Computed values

r2SCAN shifted to the HSE06 gap run on Pu2P3N7 (P21212, No. 18) finished: onset of direct absorption at 1 per μm = 2.84 eV, computed onset above band gap = 0.14 eV, onset of direct absorption at 10 per μm = 2.92 eV, direct absorption at 589 nm = 0.00 per μm, efficiency of an ideal solar cell 0.5 μm thick by direct absorption = 6.3 %
r²SCAN run on FeIr2 (C2/m, No. 12) finished: shear modulus = 133 GPa, Young's modulus = 343 GPa, Poisson ratio = 0.29, density = 17.9 g/cm³, hydrostatic bulk modulus = 279 GPa, universal anisotropy index = 0.12
r²SCAN run on Hf2PSe (R3m, No. 160) (remark: metallic, and in good metals electrons carry most of the heat) finished: bulk over shear modulus = 2.09, longitudinal sound speed = 4.54 km/s, transverse sound speed = 2.46 km/s, mean sound speed = 2.74 km/s, Debye temperature = 307 K, minimum lattice thermal conductivity = 0.74 W/(m K)
r2SCAN+rVV10 run on C18H10S2 (P21/c, No. 14) finished: distance to the next valence band = 0.00 eV
r²SCAN run on ZrAgZn (P-6m2, No. 187) finished: mean Bader charge (Zr) = 1.21 e, mean Bader charge (Ag) = -0.83 e, mean Bader charge (Zn) = -0.38 e
r²SCAN run on CaZn9In2 (R-3m, No. 166) finished: interband ε2 (3 eV) = 10, interband ε2 (5 eV) = 2.2
r2SCAN shifted to the HSE06 gap run on Na2SrTa2O7 (I4/mmm) finished: onset of direct absorption at 1 per μm = 4.87 eV, computed onset above band gap = 1.26 eV, onset of direct absorption at 10 per μm = 5.52 eV, direct absorption at 589 nm = 0.00 per μm, efficiency of an ideal solar cell 0.5 μm thick by direct absorption = 0.0 %
r²SCAN run on ScPd2Sb (Fm-3m, No. 225) finished: interband ε2 (3 eV) = 9.1, interband ε2 (5 eV) = 12
r2SCAN+rVV10 run on AgPtTe4 (C2/m) finished: states at Fermi level with spin-orbit coupling = 0.42 per eV per atom
r²SCAN run on Sr2PtGa10 (I4/mmm, No. 139) finished: computed band gap = 0.00 eV
r²SCAN run on Sr4PdCu3 (Pmm2, No. 25) finished: absorption of a small sphere in water (400 to 700 nm) = 33 μm²/μm³, absorption of a small sphere in water (700 to 1350 nm) = 8.3 μm²/μm³
r²SCAN run on V6Ga5 (P63/mmc, No. 194) finished: resistivity times mean free path along worst axis = 33.7 ×10⁻¹⁶ Ω m², spin polarisation of current = 14 %
r²SCAN run on SrAu2F8 (Pnnm, No. 58) finished: field gradient Vzz (Sr) = 3.61 ×10²¹ V/m², field gradient's asymmetry (Sr) = 0.20, quadrupole coupling size (Sr) = 26.6 MHz, highest NQR line (Sr) = 4.43 MHz
r²SCAN run on Cu4Zn3Ga (P4/mmm) finished: nearest neighbours (Cu–Ga) = 2.54 Å, nearest neighbours (Cu–Zn) = 2.54 Å
r2SCAN+rVV10 run on Rb2Yb2BiP (P4mm) finished: energy above hull = 122 meV/atom, cohesive energy = 2.90 eV/atom, density = 5.77 g/cm³, formation energy with spin-orbit coupling = -0.832 eV/atom
r²SCAN run on ScPd2Zn (Fm-3m, No. 225) finished: states at the Fermi level per eV per atom of its element (Sc 3d) = 0.78, states at the Fermi level per eV per atom of its element (Pd 4d) = 0.21, states at the Fermi level per eV per atom of its element (Zn 3d) = 0.007
r²SCAN run on Hf3PTe3 (I4132, No. 214) finished: volume = 24.6 Å³ per atom
r²SCAN run on TiP2S6 (Fdd2) finished: nearest neighbours (P–S) = 2.01 Å, nearest neighbours (Ti–S) = 2.43 Å
r2SCAN+U run on Na3LiCuTeO6 (C2, No. 5) finished: energy above hull = 10 meV/atom, density = 4.61 g/cm³, formation energy with spin-orbit coupling = -1.658 eV/atom
r²SCAN run on Ba4AgZr3O12 (Im-3m, No. 229) finished: absorption of a small sphere in water (400 to 700 nm) = 10 μm²/μm³, absorption of a small sphere in water (700 to 1350 nm) = 17 μm²/μm³
r²SCAN run on Ru3Si (P4/mmm, No. 123) finished: mean Bader basin volume (Ru) = 14.4 Å³, mean Bader basin volume (Si) = 8.7 Å³
r²SCAN run on YScMgGa (F-43m, No. 216) finished: interband ε2 (3 eV) = 14, interband ε2 (5 eV) = 8.4
r²SCAN run on Y5IrIn4 (P4/mmm, No. 123) finished: mean Bader basin volume (Y) = 17.5 Å³, mean Bader basin volume (Ir) = 29.2 Å³, mean Bader basin volume (In) = 33.7 Å³
r2SCAN+rVV10 run on PtS4F (P-1) finished: bulk over shear modulus = 1.58, longitudinal sound speed = 3.17 km/s, transverse sound speed = 1.86 km/s, mean sound speed = 2.06 km/s, Debye temperature = 220 K, minimum lattice thermal conductivity = 0.49 W/(m K)